{"compound": "IrSeBr", "space_group": "#148", "system": "no spin", "method": "r2SCAN+rVV10", "density [g/cm³]": 8.92, "cohesive energy [eV/atom]": 4.26}
{"compound": "ZnCaGe", "space_group": "#194", "method": "r2SCAN meta-GGA", "density [g/cm³]": 4.56, "energy above competing phases [meV/atom]": -85, "states at Fermi level [per eV per atom]": 0.10}
{"compound": "Cd2HgF6", "space_group": "#139", "method": "r2SCAN meta-GGA", "density [g/cm³]": 7.41, "cohesive energy [eV/atom]": 3.07}
{"compound": "MoSr3O6", "space_group": "#14", "system": "no spin", "method": "DFT (PBE)", "density [g/cm³]": 5.03, "cohesive energy [eV/atom]": 5.61}
{"compound": "Ba3P14", "space_group": "P-1", "method": "r2SCAN+rVV10", "density [g/cm³]": 3.11, "cohesive energy [eV/atom]": 3.86}
{"compound": "SnPb3Sb2Te4", "space_group": "#166", "method": "r2SCAN+rVV10", "density [g/cm³]": 7.61, "energy above competing phases [meV/atom]": 47, "cohesive energy [eV/atom]": 3.14}
{"compound": "SrBrCl", "space_group": "#62", "method": "r2SCAN+rVV10", "density [g/cm³]": 3.85, "energy above competing phases [meV/atom]": 69, "cohesive energy [eV/atom]": 4.22}
{"compound": "AuBa2As", "space_group": "#166", "method": "r2SCAN meta-GGA", "density [g/cm³]": 5.97, "energy above competing phases [meV/atom]": 65, "cohesive energy [eV/atom]": 3.69}
{"compound": "Cs2TeO3", "space_group": "P-3", "method": "DFT (PBE)", "density [g/cm³]": 4.34, "energy above competing phases [meV/atom]": -127, "cohesive energy [eV/atom]": 3.68}
{"compound": "Cs2PbSnTe4", "space_group": "I-42m", "method": "r2SCAN+rVV10", "density [g/cm³]": 5.60, "energy above competing phases [meV/atom]": 13, "cohesive energy [eV/atom]": 3.04}
{"compound": "TiLi4S4", "space_group": "#141", "system": "no spin", "method": "r2SCAN+rVV10", "density [g/cm³]": 2.03, "cohesive energy [eV/atom]": 4.03}
{"compound": "AuAgF8", "space_group": "#2", "method": "r2SCAN+D4", "density [g/cm³]": 5.48, "energy above competing phases [meV/atom]": 25}
{"compound": "Na2PdAs2", "space_group": "P21/c", "method": "r2SCAN meta-GGA", "density [g/cm³]": 5.00, "cohesive energy [eV/atom]": 2.96}
{"compound": "AuPdRbCl4", "space_group": "#2", "method": "r2SCAN meta-GGA", "density [g/cm³]": 4.47, "energy above competing phases [meV/atom]": 28, "cohesive energy [eV/atom]": 2.96}
{"compound": "Ba3FeIrO7", "space_group": "I4mm", "method": "r2SCAN+U", "density [g/cm³]": 7.28, "states at Fermi level [per eV per atom]": 0.258}
{"compound": "ScAlN2", "space_group": "R-3m", "method": "r2SCAN+rVV10", "density [g/cm³]": 4.25, "energy above competing phases [meV/atom]": 170, "cohesive energy [eV/atom]": 6.18}
{"compound": "Fe3Tl4Cl12", "space_group": "#12", "method": "r2SCAN+U+rVV10", "density [g/cm³]": 5.06}
{"compound": "TaCuSe2", "space_group": "#186", "method": "r2SCAN meta-GGA", "density [g/cm³]": 8.97, "energy above competing phases [meV/atom]": 105, "cohesive energy [eV/atom]": 4.81}
{"compound": "manganous fluoride (MnF2)", "space_group": "#137", "method": "r2SCAN+U", "density [g/cm³]": 4.39, "energy above competing phases [meV/atom]": 25, "experimental value": "MnF2 (tetragonal, P42/mnm): density = 3980 kg/m³ (298 K)"}
{"compound": "NbHoBS", "space_group": "#186", "method": "DFT (PBE)", "density [g/cm³]": 7.49, "energy above competing phases [meV/atom]": 473, "states at Fermi level [per eV per atom]": 0.52}
{"compound": "Fe2TeO5", "space_group": "#4", "method": "r2SCAN+rVV10", "density [g/cm³]": 5.47, "energy above competing phases [meV/atom]": 119, "cohesive energy [eV/atom]": 4.71}
{"compound": "Ti2EuKO6", "space_group": "#8", "method": "r2SCAN meta-GGA", "density [g/cm³]": 5.40, "energy above competing phases [meV/atom]": 40, "cohesive energy [eV/atom]": 6.06}
{"compound": "Cd3K2Te4", "space_group": "#132", "method": "r2SCAN+rVV10", "density [g/cm³]": 4.97, "cohesive energy [eV/atom]": 2.53, "experimental value": "Cd3K2Te4 (orthorhombic): density = 4.93 g/cm³ (193 K, X-ray density)"}
{"compound": "Al3Ta5B", "space_group": "#193", "method": "DFT (PBE)", "density [g/cm³]": 11.63, "energy above competing phases [meV/atom]": -2, "cohesive energy [eV/atom]": 6.75, "states at Fermi level [per eV per atom]": 0.27}